{"formula": "tetragonal MoTa₇", "sg": "P4/mmm", "case": "biaxial ε∥ = -1%, (001) plane", "xc": "optPBE-vdW", "density of states within about 0.2 eV of the Fermi level [states/eV per atom]": 1.253, "mean in-plane stress, positive in tension [GPa]": -2.684}
{"formula": "monoclinic PoS₂Sn₆Te₃", "sg": "C2/m", "case": "+2.25% uniaxial strain parallel to [010]", "xc": "r2SCAN", "remark": "doubtful", "refractive index at 589 nm": 4.137}
{"formula": "face-centered cubic Ar", "xc": "rVV10", "volume [Å³ per atom]": 34.3}
{"formula": "KBaAs", "sg": "F-43m", "xc": "r2SCAN", "volume [Å³ per atom]": 39.6}
{"formula": "trigonal Al₃GaN₂P₂", "sg": "P3m1", "xc": "r2SCAN", "formation energy [eV per atom]": -0.65}
{"formula": "W3Co3Pt2", "sg": "Pmm2", "xc": "HSE06", "remark": "doubtful: it includes the strain energy of another functional's geometry", "formation energy [eV per atom]": 0.03}
{"formula": "monoclinic C₄Cl₆", "sg": "C2/m", "xc": "PET-MAD-S 1.6+D3(BJ) (machine-learned potential)", "volume [Å³ per atom]": 25.2}
{"formula": "triclinic C₁₁H₂₄Cl₆Ga₂Te₂", "sg": "P-1", "case": "pressure: 1 GPa", "xc": "MVS", "hole mass (harmonic mean over directions) [m_e]": 5.851}
{"formula": "cubic CoPtTiZn", "sg": "F-43m", "xc": "LDA", "remark": "not the ground state", "formation energy [eV per atom]": -0.57}
{"formula": "trigonal Co₃Ni₅Sn₄", "sg": "P3m1", "xc": "BEEF-vdW", "remark": "doubtful", "net magnetic moment [μB per atom]": 0.26}
{"formula": "rhombohedral Sc₂SeTe₂", "sg": "R-3m", "xc": "sX-LDA", "theoretical band gap [eV]": 0.58}
{"formula": "triclinic C₁₆H₄Cl₄N₄", "sg": "P-1", "case": "pressure: 1 GPa", "xc": "r²SCAN+D3(BJ)", "mean electron effective mass [electron masses]": 2.10}
{"formula": "orthorhombic Cd₂HfN₄Zr", "sg": "Imma", "case": "Imma configuration, 46% heteroatomic pairs", "xc": "HSE06", "remark": "doubtful: it includes the strain energy of another functional's geometry", "formation energy [eV per atom]": -0.79}
{"formula": "GaB2P3", "sg": "Imm2", "xc": "HSE06", "theoretical smallest direct gap [eV]": 1.490}
{"formula": "orthorhombic BrCsI₂Pb", "sg": "Pmmm", "xc": "HSE06@PBE", "theoretical smallest direct gap [eV]": 2.920}
{"formula": "tetragonal Ag₃Nb", "sg": "P4/nmm", "case": "-0.5% uniaxial strain parallel to [001]", "xc": "HSE06", "density of states within about 0.2 eV of the Fermi level [states/eV per atom]": 0.375}